Calculated properties

formula; space group; case; functional; remark; result
NaO3; P21; at 20 GPa; HISS; doubtful: the cell's symmetry or starting geometry may have kept it from a lower structure; average DOS within approximately ±0.2 eV of the Fermi level 0.235 states/eV per atom
AuCu2Sn; Amm2, No. 38; -; AM05; -; average DOS within approximately ±0.2 eV of the Fermi level 0.265 states/eV per atom
Nd2PtCu; Amm2, No. 38; -; HISS; -; "average DOS within approximately ±0.2 eV of the Fermi level 0.637 states/eV per atom; spin polarization around the Fermi energy 8.76 %; largest on-site spin moment 3.142 Bohr magnetons"
LaAuPd2; R3m; -; AM05; -; "average DOS within approximately ±0.2 eV of the Fermi level 0.542 states/eV per atom; average electron speed at the Fermi level 4.387 10⁵ m/s"
MgTaIr2; Fm-3m; -; rev-vdW-DF2; -; "average DOS within approximately ±0.2 eV of the Fermi level 0.943 states/eV per atom; average electron speed at the Fermi level 3.057 10⁵ m/s"
SrPd2Au4; I4/mmm, No. 139; -; WC; -; average DOS within approximately ±0.2 eV of the Fermi level 0.379 states/eV per atom
LaY2In3; P4/mmm, No. 123; -; r²SCAN; -; "average DOS within approximately ±0.2 eV of the Fermi level 0.503 states/eV per atom; Hill shear modulus 24.29 GPa; Young's modulus E in the Hill approximation 63.93 GPa; elastic modulus C11 68.41 GPa; elastic modulus C12 53.54 GPa; elastic modulus C13 50.65 GPa"
Bi-I; -; -1.5% uniaxial strain along [1-100]; r2SCAN+rVV10; -; "average DOS within approximately ±0.2 eV of the Fermi level 0.070 states/eV per atom; strain energy 1.149 meV/atom; uniaxial stress (+ tensile, − compressive) -0.709 GPa"